Computed values

rev-vdW-DF2 run on TaH3Cp adsorbed on N-terminated ε-TaN(10-11) finished: shortest Ta–N bond length between adsorbate and surface = 2.13 Å, shortest bond from adsorbate Ta to surface Ta = 2.90 Å, shortest H–Ta bond length between adsorbate and surface = 1.95 Å, d_max(Ta-C) within the adsorbate = 2.43 Å, maximum C–C bond distance in the adsorbate = 1.43 Å, d_max(Ta-H) within the adsorbate = 1.97 Å